Calculated properties

Y5PdSe4 (C2/m, No. 12) was studied in r2SCAN meta-GGA, where its ρλ figure of merit along the worst transport axis equals 47.9 ×10⁻¹⁶ Ω m².